{"formula": "Cu", "sg": "Fm-3m", "case": "W-O pair (W on Cu's site and interstitial O), 108-site supercell, 1.89 Å apart, sharing 3 host neighbours, O beside 3 Cu", "xc": "r2SCAN meta-GGA", "change in relaxation volume upon pair formation [Å³]": 2.1, "largest displacement among the host lattice atoms [Å]": 0.41, "q_Bader(W) [e]": 0.92, "shortest W-Cu interatomic distance [Å]": 2.60, "offset Δr(W) from the lattice site [Å]": 0.08, "q_Bader(O) [e]": -1.08}
{"formula": "Al", "sg": "Fm-3m", "case": "pair of substitutional ruthenium (replacing aluminum) and interstitial nitrogen atoms, 108-site supercell, pair separation 3.45 Å, 2 common host neighbors, N coordinated by 4 Al", "xc": "r2SCAN meta-GGA", "change in relaxation volume upon pair formation [Å³]": 0.8, "largest displacement among the host lattice atoms [Å]": 0.16, "q_Bader(Ru) [e]": -3.36, "shortest Ru-Al interatomic distance [Å]": 2.70, "offset Δr(Ru) from the lattice site [Å]": 0.09, "q_Bader(N) [e]": -2.47}